## Ba4SrB3N6 (Im-3m), neutral oxygen interstitial defect, 28-atom cell
DFT-LDA results
density of states within about 0.4 eV of the Fermi energy: 0.001 states/eV per atom

## Co2AuTe4 (I41/amd)
HSE results
density of states within about 0.4 eV of the Fermi energy: 0.259 states/eV per atom

## Ti3TaC2N2 (R-3m)
BLYP results
density of states within about 0.4 eV of the Fermi energy: 0.387 states/eV per atom

## Zr2NiSi3 (Fmmm), titanium substituting for zirconium (next to 2 Ni and 10 Si), 1 in 8
optB86b-vdW results
density of states within about 0.4 eV of the Fermi energy: 0.314 states/eV per atom

## ordered Hf0.5Ti0.5Te2 (P2/m)
optB88-vdW results
density of states within about 0.4 eV of the Fermi energy: 0.464 states/eV per atom

## Sc6IrAg5 (Immm)
HSE results
density of states within about 0.4 eV of the Fermi energy: 0.561 states/eV per atom

## TaW2Mo (Pmmm)
optB88-vdW results
density of states within about 0.4 eV of the Fermi energy: 0.468 states/eV per atom

## ZrFe5Ga7 (C2), neutral gallium monovacancy (next to 4 Fe and 6 Ga), 26-atom cell
r2SCAN+rVV10 results
density of states within about 0.4 eV of the Fermi energy: 0.498 states/eV per atom
near-EF spin polarization: -20.22 %
total spin magnetic moment of the cell: 23.25 μ_B
maximum site-projected spin moment: 2.713 μ_B

## YNi4Zn8 (C2/m), neutral zinc antisite on the nickel site, 26-atom cell
GGA-PBEsol results
density of states within about 0.4 eV of the Fermi energy: 0.487 states/eV per atom

## ScHCl (R-3m), neutral native chlorine interstitial, 24-atom cell
r2SCAN+D3(BJ)-ATM results
density of states within about 0.4 eV of the Fermi energy: 0.319 states/eV per atom

## Hf2Mo3Si (P63/mmc), neutral molybdenum monovacancy, 36-atom cell
GGA-PBEsol results
density of states within about 0.4 eV of the Fermi energy: 0.751 states/eV per atom

## Zr2Ta2MoC5 (C2/m), N substituting for C (next to 6 Ta), 1 in 15
GGA-PBEsol results
density of states within about 0.4 eV of the Fermi energy: 0.270 states/eV per atom

## Ni9Ge2As (P4/mmm), neutral As vacancy, 48-atom cell
DFT-LDA results
density of states within about 0.4 eV of the Fermi energy: 0.828 states/eV per atom

## Hf5Pd (P2/m)
MVS results
density of states within about 0.4 eV of the Fermi energy: 1.029 states/eV per atom

## In4Sn5 (I4/mmm)
r2SCAN+rVV10 results
remark: doubtful
density of states within about 0.4 eV of the Fermi energy: 0.444 states/eV per atom

## Cu3AgSb4 (Cm)
r²SCAN results
density of states within about 0.4 eV of the Fermi energy: 0.404 states/eV per atom